Calculated properties

Crystal, System, Theory, Remark, Result
gas-phase reaction Hf(NEt2)(OMe)3 → Hf(NHEt)(OMe)3 + C2H4, -, r2SCAN-D4//PBE0-D3(BJ), not checked against measurements, single-step barrier height in enthalpy at 298 K 264.0 kJ mol⁻¹
[In(C5H7O2)(OH)(H2O)3]+ (solvent: water), "octahedral, singlet, ligand bound by 2 carbonyl O; ligand, in any protonation state: acetylacetonate", ωB97M-V/SMD//B3LYP-D4 with no outer waters, -, energy of the highest occupied molecular orbital -9.098 eV; lowest unoccupied MO energy (orbital may be spatially diffuse) 0.154 eV; continuum-model energy of solvation -335.1 kJ mol⁻¹; dipole moment about the center of mass 11.60 D
MoO2Cl2 adsorbed on Mo(321) with an H precoverage of 10.8 nm⁻², 1.11 nm² cell, rev-vdW-DF2, a pose with a barely broken bond is lower; an adsorbed state may be short-lived; it may split as it lands, total net Bader charge summed over the adsorbate atoms -2.15 e; work-function difference between the surface with and without the adsorbate -0.11 eV; highest unscaled harmonic adsorbate frequency ω_max 530 cm-1
amorphous In-Ga-Zn oxide (In:Ga:Zn = 1:3:6), "O atom (bonded to 2 Ga and 2 Zn at 1.92 to 2.01 Å), defect-free, quenched sample 4", HSE06 on r2SCAN geometries, such values missed their lab check; a learned potential made the glass, C_Q(¹⁷O) 3.02 MHz